porous organosilicate glass (SiCOH) with two methyl groups to three Si (modelled as Si27C18O45H54), reaction Si-CH3 + H2 → Si-H + CH4 of one molecule with one Si-CH3 bond, at one 1.84 Å bond picked for a low transition state, with the attacked Si bonded to 3 O and 1 C, and the leaving C to 3 H and 1 Si at angles of 110°, 111° and 111° to the bond, in the product by r²SCAN+rVV10 (remark: the glass is a bond-switching model) → d(Si–H) between the attacked atom and the attacking atom from the molecule 1.47 angstrom
Sc(C2H5)Cl2 adsorbed on Al/Sc-terminated Al3Sc(111) by rev-vdW-DF2 → net charge of the adsorbed species by Bader analysis -0.54 e, work function change upon adsorption at one adsorbate per 1.16 nm² -0.10 eV, harmonic ν_max of the adsorbate 2996 1/cm